DFT results

With DFT-r2SCAN, we obtain for Zr2AmAcO7 (#74) an energy of formation of -3.65 eV per atom.
With DFT-r2SCAN, we obtain for Zn2Si2As3P (#5) a gap slope with pressure of -25.4 meV/GPa, a calculated gap slope with log volume of 2.05 eV, a calculated least direct gap slope with log volume of 2.05 eV and a hydrostatic bulk modulus of 81.0 GPa.
With DFT-r2SCAN, we obtain for AcInO2Se (P21/m) a field gradient Vzz (Se) of 22.7 ×10²¹ V/m² and a field gradient's asymmetry (Se) of 0.20.
Calculations on AgBa2Se3 (#63) with r²SCAN+rVV10 yield a permittivity at 633 nm (ε1) of 3.0 and a permittivity at 633 nm (ε2) of 0.70.
Calculations on EuBrCl (#62) with r²SCAN+rVV10 yield an electrons per atom (filled shells, Eu 5d) of 1.0, an electrons per atom (filled shells, Eu 4f) of 7.0, a band centre from the valence band top (filled shells, Eu 4f) of -0.09 eV, an electrons per atom (filled shells, Br 4p) of 5.4, a band centre from the valence band top (filled shells, Br 4p) of -4.63 eV and an electrons per atom (filled shells, Cl 3p) of 5.4.
With DFT-r2SCAN, we obtain for In3Ni2Ca3 (#12) an interband ε2 (0.5 eV) of 68, an interband ε2 (0.75 eV) of 43, an interband ε2 (1 eV) of 32, an interband ε2 (1.25 eV) of 22, an interband ε2 (1.5 eV) of 17 and an interband ε2 (2 eV) of 12.
With DFT-r2SCAN, we obtain for Li5BrCl4 (#12) a nearest neighbours (Li–Cl) of 2.50 Å and a nearest neighbours (Li–Br) of 2.67 Å.
With r²SCAN+U, we obtain for U2SrCs2O7 (#139) a net moment of 0.00 μB per atom.